DFT results

Within G₀W₀@r2SCAN (with r2SCAN's spin-orbit coupling added), Sr2Ca5Zn2As2Se6 (P-3m1) is found to have a calculated minimum direct band gap (G0W0+SOC) of 1.70 eV.
Nb2WC3 (niobium tungsten carbide) (P-62m) was studied in DFT-r2SCAN, where its density equals 10.04 g/cm^3, its energy above the lowest-energy combination of other phases equals 321 meV per atom, its cohesive energy E_c equals 7.45 eV atom⁻¹ and its D(E_F) equals 0.64 per eV per atom.
Sc5Ti4N7 (R-3m) was studied in DFT-r2SCAN, where its mean atomic volume equals 12 Å^3/atom.
Within DFT-r2SCAN, Ni5Ga2SiB2 (P4/mbm) is found to have a mean atomic volume of 10 Å^3/atom.
The point defect O_N in BeGeN2 (I-42d) was studied in the study of a defect (r2SCAN, against HSE06's band edges, with one trapped carrier's self-interaction removed), where its E_f(defect) at E_F = (E_V + E_C)/2 for the most favorable chemical potentials equals 1.68 eV.
Within r2SCAN+rVV10, the (211) surface of Na3Ba2Th3F18 (Im-3m) is found to have an E_vac − E_VBM of 3.1 eV.
Within DFT-r2SCAN, Ni3AsTe2 (P63/mmc) is found to have a magnetization M of 0.0 μ_B/atom.
Within DFT-HSE06, MgZnSn2As4 (magnesium zinc tin arsenide) (I-4) is found to have a calculated minimum vertical gap between the valence and conduction bands of 0.98 eV.